tetragonal strontium titanate (I4/mcm), titanium-site ruthenium (Ru_Ti), charge +1, spin 3/2, about C1 symmetry, nucleus: Ti with 6 O at 1.87 to 2.04 Å, 3.93 Å from the atom with the most spin, mean of 3 alike | r2SCAN on HSE06 geometries (remark: hardly checked against measurements for such a metal; some of the distortion may be the host's own; in a test radical the isotropic part was over 25% off the all-electron value) | isotropic ⁴⁷Ti hyperfine coupling a: 0.63 MHz | axial ⁴⁷Ti hyperfine coupling b (A∥ = a + 2b): -0.04 MHz